Computed values

Mg$_{3}$CaSe$_{4}$ [No. 8] (-1.2% strain applied along the [010] axis) was studied in r2SCAN meta-GGA, where its energy relative to the unstrained structure equals 0.507 meV per atom and its axial stress under uniaxial loading (tensile positive) equals -0.480 GPa.
W$_{3}$HfC$_{2}$As$_{2}$ [No. 156] (using the HfTa$_{3}$C$_{2}$As$_{2}$ cell parameters) was studied in HSEsol+SOC, where its density of states N(E) averaged over approximately E$_{F}$ ± 0.2 eV equals 0.394 states/eV per atom.
Within DFT-LDA, CaRh2TlSi [I4mm] (at 5 GPa) is found to have a calculated bandgap energy of 0.0 eV.
Nb4CN3 [Pm] was studied in DFT (PBEsol), where its compression modulus equals 281 GPa.
K2BeGeCl6 [R3] was studied in PET-OMat-S (machine-learned potential), where its ΔH$_{f}$ equals -1.6 eV per atom.
CdGe$_{3}$C$_{2}$ [No. 156] (pressurized to 5 GPa) was studied in HISS, where its calculated bandgap energy equals 0.0 eV.
As measured, Al3Ni5 (Cmmm) has a Young's modulus of 196 GPa. Within DFT (PBEsol), Al$_{3}$Ni$_{5}$ [No. 65] is found to have a density of states N(E) averaged over approximately E$_{F}$ ± 0.2 eV of 0.485 states/eV per atom, a modulus of rigidity (Hill average) of 82.99 GPa, a polycrystalline Young's modulus (Hill) of 216.6 GPa, a Poisson's ratio (Hill) of 0.305, a polycrystalline longitudinal elastic wave velocity v$_{l}$ of 6.559 km/s and a shear sound speed (polycrystalline) of 3.477 km/s.
Within MACE-MPA-0 (machine-learned potential), Tl$_{3}$KCs$_{2}$I$_{6}$ [No. 8] is found to have a compression modulus of 10 GPa.
ordered In$_{0.5}$Al$_{0.25}$Ga$_{0.25}$Se [No. 121] (using the In$_{2}$AlGaTe$_{4}$ cell parameters) was studied in HSE06 hybrid DFT (remark: without LO-TO splitting), where its maximum zone-center phonon frequency (no LO-TO splitting) equals 346 cm-1.
ordered InGaS$_{2.5}$Se$_{0.5}$ [No. 5] was studied in DFT (PBEsol), where its mean atomic volume equals 20 Å³/atom.
Within TASK, B5Bi2As2Sb [R3m] is found to have an orientationally averaged effective hole mass (harmonic average) of 0.149 m₀.
Zn$_{3}$BeSe$_{4}$ [No. 115] was studied in DFT (PBEsol), where its lowest zone-center optical phonon frequency (negative if imaginary) equals 60.97 cm-1, its mean clamped-ion dielectric constant equals 7.031, its orientationally averaged refractive index in the long-wavelength limit equals 2.652 and its Δn (n$_{e}$ − n$_{o}$) equals 0.007.
AlZn$_{2}$AgS$_{3}$O [No. 8] was studied in DFT (PBEsol), where its compression modulus equals 82 GPa.
Sr2ZnSeO6 [Fm-3m] was studied in PBEsol+D3(BJ), where its highest zone-center phonon frequency of the computed cell equals 739.9 cm-1.
Within DFT (PBEsol), Cu$_{4}$ZrMg [No. 216] is found to have a Poisson's ratio (Hill) of 0.292, a polycrystalline longitudinal elastic wave velocity v$_{l}$ of 5.447 km/s, a shear sound speed (polycrystalline) of 2.950 km/s and a θ$_{D}$^el of 405.8 K.
Within optB88-vdW, NbTaSi2C4 [P3m1] is found to have a density of states N(E) averaged over approximately E$_{F}$ ± 0.2 eV of 0.397 states/eV per atom.
Within DFT (PBEsol), ZnMg$_{2}$Se$_{2}$Te [No. 119] is found to have a θ$_{D}$^el of 217.8 K.
Within r²SCAN+rVV10, ZnPbRb$_{2}$F$_{6}$ [No. 225] (pressurized to 2.5 GPa) is found to have a mean atomic volume of 17 Å³/atom.
Within r²SCAN+rVV10+SOC, Rh$_{3}$AsP [No. 24] is found to have a mean atomic volume of 14 Å³/atom.
In the lab, Ag0.5Au0.5 (alloy, Fm-3m) shows a formation enthalpy of -0.95 kcal/mol (solid solution). AuAg [P-6m2] was studied in vdW-DF3-opt1, where its ΔH$_{f}$ equals 0.0 eV per atom.
Within r2SCAN meta-GGA, SnCs$_{2}$H$_{6}$ [No. 164] is found to have a crystal density of 3.945 g/cm^3, a mean NN distance of 2.148 Å, a lattice constant a of 6.163 Å, a lattice parameter c of 4.997 Å and an average distance from the Cs site to its 12 nearest neighbors of 3.157 Å.
delafossite AgAlO2 [R-3m] was studied in DFT (PBEsol), where its lowest zone-center optical phonon frequency (negative if imaginary) equals 99.67 cm-1, its isotropic average of the lattice thermal conductivity tensor at room temperature equals 43.71 W/m-K, its lattice thermal conductivity perpendicular to the c axis at room temperature equals 46.12 W/m-K, its lattice thermal conductivity in the c direction at room temperature equals 38.89 W/m-K and its κ$_{l}$,avg (300 K, no isotope scattering) equals 44.23 W/m-K.
InGa2AlP4 [Pmm2] was studied in GW (G0W0@PBEsol), where its calculated E$_{g}$^dir equals 2.172 eV.
Within DFT (PBEsol), ordered In$_{0.4}$Ga$_{0.4}$Al$_{0.2}$As$_{0.6}$P$_{0.4}$ [No. 8] (remark: doubtful) is found to have a mean clamped-ion dielectric constant of 12.16 and an orientationally averaged refractive index in the long-wavelength limit of 3.487.